Simulation summary

When Na2SeO [P31m] is calculated with PBE, the directionally averaged hole effective mass (harmonic mean) is 2.190 m_e.
We ran PBEsol on monoclinic B3Al5N8 [Cm] and found that its V/N is 8.7 Å^3/atom.